Computed values

formula, space group, theory, result
tetragonal Ga₃Co₄Mo, I4/mmm, DFT (PBEsol), volume 12 A^3/atom
Ti3Se4Te2, P-6m2, HSE06+D3(BJ), calculated band gap 0.0 eV